Calculated properties

- bare Ru(0001), reaction Hf(NMe2)4 → Hf(NMe2)3* + NMe2* (Hf(NMe2)4 = tetrakis(dimethylamido)hafnium) at a full inhibitor layer of 1,3-dimethylimidazol-2-ylidene (bound by IMe → C5H7N2* + ½ H2; 3.8 per nm²), 1.57 nm² cell: optB88-vdW//r²SCAN+rVV10 (remark: not checked against measurements; from a constrained structure, not a true saddle) transition-state energy relative to the separated reactants 6.55 eV, E_TS − E_IS, with the adsorbed state as initial state (IS) 7.42 eV, ΔE_TS, inhibited minus uninhibited surface, each at its best site 9.11 eV
- amorphous InGaZnO4 of low density (5.53 g/cm³), Ga atom (bonded to 4 O; 3.35 Å from the defect) at an O vacancy holding two H (charge 0; as two H on metals; the missing O was bonded to 1 Ga and 2 Zn; nearest metals Zn at 1.7 Å, Ga at 2.2 Å, Zn at 2.6 Å, Zn at 3.3 Å and Ga at 3.7 Å): r²SCAN (remark: such values missed their lab check; a learned potential made the glass; includes a lasting rearrangement of the glass) ⁷¹Ga NMR quadrupolar coupling parameter C_Q -13.1 MHz, EFG asymmetry parameter η 0.40
- gas-phase reaction Ti(OtBu)4 → Ti(OtBu)3 + OtBu: ωB97M(2)//PBE0-D3(BJ) (remark: not checked against measurements) DH_298 (bond dissociation enthalpy) 417.2 kJ/mol
- gaseous Si2F6⁺, doublet, cation of: hexafluorodisilane: ωB97X-D3(BJ) partial charge per F atom (Hirshfeld) -0.09 e, partial charge per Si atom (Hirshfeld) 0.78 e, Hirshfeld spin population ρ_spin of each F 0.06, Hirshfeld spin population ρ_spin of each Si 0.33
- the aqueous cleavage of the Ge-H bond of Ge(GeH3)2F-H (a cluster model of germanium) by OH⁻, 3 further explicit waters, etchant at 1 mol/L, associative path: ωB97M-V/SMD//B3LYP-D4 (remark: this method missed its lab check; rough, as its top isn't a saddle; ωB97M-V's barriers for Ge and SiGe are far above those from measured etch rates) gas-phase electronic contribution to ΔG‡ at 25 °C 110.2 kJ/mol, continuum solvation term of the activation Gibbs energy ΔG‡ at 25 °C -0.6 kJ/mol, ZPE contribution to ΔG‡ at 25 °C -12.6 kJ/mol, thermal enthalpy contribution to the Gibbs free energy of activation at 25 °C -2.1 kJ/mol, contribution of the entropy of activation to ΔG‡ at 25 °C (−TΔS‡) 3.4 kJ/mol
- InAl7N8 in Cm, Ni on In's site, an ordered alloy: HSE (remark: less sure for a partly filled d or f shell; the host's gap may be too narrow; this method missed its lab check) donor level (1+/0) above E_v 0.13 eV, donor level (1+/0) below E_c 4.42 eV, acceptor level (0/1−) above E_v 2.28 eV, acceptor level (0/1−) below E_c 2.27 eV
- 4H-SiC in P63mc, La on Si's site, 4H polytype, quasi-cubic (k) Si site, charge -1: r²SCAN minimum principal value of the onsite force-constant tensor Φ_ii of the lanthanum atom 19.7 eV/Å², intermediate principal value of the onsite force-constant tensor Φ_ii of the lanthanum atom 19.7 eV/Å², largest eigenvalue of the on-site force-constant matrix of La 20.8 eV/Å²
- m-HfO₂(001)/a-SiO₂ heterostructure, O vacancy (charge -1; spin moment 1 μB; 0.5 Å into the monoclinic HfO2 from the interface; nearest its centre are Si at 1.8 Å, Hf at 2.0 Å and Hf at 2.4 Å) in a stack: PBEsol on HSE06 geometries (remark: atoms' shifts narrowly missed their lab check; one small model of the interface) initial-state O 1s BE shift due to the defect for the atom with the higher of 2 distinct values 2.8 Å from its center -0.33 eV, defect-induced Si 2p BE shift in the initial-state approximation (one atom, 2.9 Å from the defect center) -0.58 eV, change in O 1s binding energy on introducing the defect (initial-state model, single atom, lower in value of 2 kinds of site 2.9 Å from the defect centre) -0.39 eV, initial-state O 1s BE shift due to the defect for the atom with the higher of 2 distinct values 2.9 Å from its center -0.29 eV, defect-induced O 1s BE shift in the initial-state approximation (one atom, 3.0 Å from the defect center) -0.21 eV, defect-induced O 1s BE shift in the initial-state approximation (one atom, 3.1 Å from the defect center) -0.23 eV
- HCOOH on a Si(100)-(2×1) slab whose dimers each hold one OH and one H, with all OH on the same side of the row, coverage 0.85 per nm², reacted: 1 of its O on 1 Si, its C on 1 Si, inserted into a surface bond, and in the surface 1 Si-Si bond opened: r²SCAN+rVV10 (remark: not checked against measurements; other products may be lower) adsorption energy with surface reaction, referenced to the gas-phase molecule (exothermic negative) -1.04 eV
- cerium-doped ZrO₂ in the polar Pca2_1 phase, Ce on 6.25% of cation sites, stress-free, one quasi-random Zr30Ce2O64 cell, uniform polarization reversal with oxygen crossing the cation planes, through Pbcm: GGA-PBEsol (remark: not checked against measurements) ΔE_sw (switching barrier) 134.6 meV per formula unit, energy difference between the reversed and initial states at fixed dopant positions -0.1 meV per formula unit, P_s = ΔP/2 along the c axis 68.2 μC/cm²
- isolated Os⁰–Os⁰ atom pair, lowest electronic state found, relative to the separate atoms: scalar-relativistic ωB97M-V (remark: not checked against measurements) interaction energy at a separation of 0.45 Å 7592.6 eV, interaction energy at a separation of 0.5 Å 5331.6 eV, interaction energy at a separation of 0.6 Å 2693.6 eV, interaction energy at a separation of 0.7 Å 1471.3 eV, interaction energy at a separation of 0.8 Å 838.4 eV, interaction energy at a separation of 0.9 Å 490.1 eV
- In-Ga-Zn oxide (amorphous, 1:3:6 metal atomic ratio), O atom (bonded to 1 In, 1 Ga and 2 Zn; 3.20 Å from the defect) at an O vacancy (charge 0; the missing O was bonded to 1 In and 2 Zn; nearest metals Zn at 1.6 Å, Zn at 1.7 Å, In at 1.9 Å, Zn at 3.0 Å and Zn at 3.0 Å): r²SCAN (remark: such values missed their lab check; a learned potential made the glass) C_Q (e²qQ/h) of ¹⁷O -2.20 MHz, EFG asymmetry parameter η 0.29